First-principles data

CuPt4RhFe2 (space group P4mm) by r2SCAN → average Bader volume of Fe 9.9 Å³, average Bader volume of Rh 13.7 Å³, average Bader volume of Pt 17.0 Å³, average Bader volume of Cu 10.3 Å³
VPbO3Cl (space group Pnma) by r2SCAN+rVV10 → average Bader volume of Pb 21.0 Å³, average Bader volume of V 6.9 Å³, average Bader volume of O 13.6 Å³, average Bader volume of Cl 24.5 Å³
PtRh2Y3 (space group P4/mmm) by r2SCAN → average Bader volume of Y 14.5 Å³, average Bader volume of Rh 25.7 Å³, average Bader volume of Pt 27.2 Å³
NaRb3Se2 (space group Ibam) by r2SCAN+rVV10 → average Bader volume of Rb 31.5 Å³, average Bader volume of Na 10.5 Å³, average Bader volume of Se 53.1 Å³
V3ZnO8 (space group Iba2) by r2SCAN+U → average Bader volume of Zn 8.8 Å³, average Bader volume of V 7.3 Å³, average Bader volume of O 14.4 Å³
NpKF6 (space group P-31c) by r2SCAN+U → average Bader volume of K 20.0 Å³, average Bader volume of Np 15.2 Å³, average Bader volume of F 18.1 Å³
Sn12Pd4La (space group Im-3) by r2SCAN → average Bader volume of La 25.9 Å³, average Bader volume of Pd 21.6 Å³, average Bader volume of Sn 25.8 Å³
C12H21NO2 (space group Cc) by r2SCAN+rVV10 → average Bader volume of C 7.8 Å³, average Bader volume of H 6.0 Å³, average Bader volume of O 14.5 Å³, average Bader volume of N 23.6 Å³
LaZn2Ga (space group Amm2) by r2SCAN → average Bader volume of La 22.7 Å³, average Bader volume of Zn 18.7 Å³, average Bader volume of Ga 21.3 Å³
Ba5In (space group P4/mmm) by r2SCAN → average Bader volume of Ba 57.9 Å³, average Bader volume of In 55.9 Å³
Al2Ag2La (space group P4/nmm) by r2SCAN → average Bader volume of La 23.4 Å³, average Bader volume of Ag 28.0 Å³, average Bader volume of Al 13.7 Å³
Ta3ZrC4 (space group I4/mmm) by r2SCAN → average Bader volume of Zr 10.4 Å³, average Bader volume of Ta 11.1 Å³, average Bader volume of C 12.1 Å³
PdAgCs2Br5 (space group P4/mmm) by r2SCAN+rVV10 → average Bader volume of Cs 38.2 Å³, average Bader volume of Ag 19.2 Å³, average Bader volume of Pd 24.7 Å³, average Bader volume of Br 35.1 Å³
LiReO3 (space group R3c) by r2SCAN → average Bader volume of Li 3.1 Å³, average Bader volume of Re 10.1 Å³, average Bader volume of O 12.3 Å³
Cs2USe3 (space group C2/m) by r2SCAN+rVV10 → average Bader volume of Cs 38.7 Å³, average Bader volume of U 22.0 Å³, average Bader volume of Se 39.0 Å³
Fe4P3O12 (space group C2/c) by r2SCAN+U → average Bader volume of Fe 10.1 Å³, average Bader volume of P 2.7 Å³, average Bader volume of O 14.1 Å³
InPd7Si2 (space group I4/mmm) by r2SCAN → average Bader volume of Pd 17.2 Å³, average Bader volume of In 15.0 Å³, average Bader volume of Si 10.1 Å³
Ni14MgCa3 (space group R3m) by r2SCAN → average Bader volume of Ca 12.1 Å³, average Bader volume of Mg 6.2 Å³, average Bader volume of Ni 14.4 Å³
ZnBa2P2 (space group Ibam) by r2SCAN+rVV10 → average Bader volume of Ba 28.7 Å³, average Bader volume of Zn 13.5 Å³, average Bader volume of P 35.1 Å³
K3Pu2HfSe6 (space group C2/m) by r2SCAN+rVV10 → average Bader volume of K 21.3 Å³, average Bader volume of Pu 22.4 Å³, average Bader volume of Hf 14.1 Å³, average Bader volume of Se 36.5 Å³
Ga9Mn2Ba (space group P6/mmm) by r2SCAN → average Bader volume of Ba 27.5 Å³, average Bader volume of Mn 13.0 Å³, average Bader volume of Ga 19.1 Å³
MoLi2OF5 (space group Cm) by r2SCAN+U → average Bader volume of Li 2.9 Å³, average Bader volume of Mo 9.4 Å³, average Bader volume of O 13.8 Å³, average Bader volume of F 13.2 Å³
K3Cd4F12 (space group Im-3) by r2SCAN → average Bader volume of K 19.3 Å³, average Bader volume of Cd 13.8 Å³, average Bader volume of F 15.8 Å³
Au3Sb2Te2 (space group P-1) by r2SCAN+rVV10 → average Bader volume of Au 24.7 Å³, average Bader volume of Sb 25.5 Å³, average Bader volume of Te 30.9 Å³